Computed values

At the DFT-r2SCAN level, aluminum on W sites in the tetragonal WSi<sub>2</sub>(110) / Ti-terminated TiN(111) coincidence interface (substituting for W 3.4 Å from the interface plane, one solute atom per 0.71 nm², matched at 4:9 surface cells, rotated by 0.2°, TiN strained by 1.2% and 0.4%) (remark: not checked against measurements; an idealized interface, with no sites tried inside the TiN) shows an impurity segregation energy with respect to a substitutional lattice site in bulk WSi<sub>2</sub> (negative if bound) of -0.82 eV. At the DFT-PBEsol level, W-site Cl at the symmetric tilt grain boundary with (112) boundary plane and [1-10] tilt axis in C11b WSi<sub>2</sub> (one solute atom per 0.82 nm²) (remark: not checked against measurements; the solute relaxes over 1 Å off that site) shows a minimum segregation energy over all sites, relative to a substitutional site in bulk WSi<sub>2</sub> (negative if bound) of -1.77 eV.